{"compound": "GeS₂", "space_group": "P4₂/nmc, #137", "system": "2D form, 1-layer", "method": "PBEsol+D3", "electron effective mass [electron masses]": 0.30}